6-atom Ag cluster on bare CoSi2(111), ending in a Si-Co-Si trilayer, lowest heaped or upright form by r2SCAN+rVV10 => shortest Ag-Ag internuclear distance in the cluster 2.76 Å, nearest-neighbor distance to a surface Si atom 2.54 Å, cluster net charge from Bader analysis 0.03 e, Σm_Hirshfeld over the cluster atoms (spin only) 0.0 Bohr magnetons, cluster–support adhesion energy, E_adh (gas-phase cluster fixed in the adsorbed geometry as reference, positive for binding) 9.59 eV